First-principles data

BaSi2B2O8 in P-3 by r²SCAN → density 3.61 g/cm³, cohesive energy 6.56 eV/atom
Au4ThRb in P6/mmm by phonons alone in PBEsol, at 300 K → mean free path of electrons at 300 K 9.4 nm
Pd2Te4Se3 in R3 by r²SCAN+rVV10 → density 7.48 g/cm³, energy above competing phases 38 meV/atom, cohesive energy 3.20 eV/atom, states at Fermi level 0.51 per eV per atom
HgSCNCl in Pnma by r²SCAN+D4 → lowest optical vibration 22 cm⁻¹, highest vibration at Γ, with the longitudinal shift 2155 cm⁻¹, total width of the hyperbolic ranges 137 cm⁻¹, lowest polar vibration 28 cm⁻¹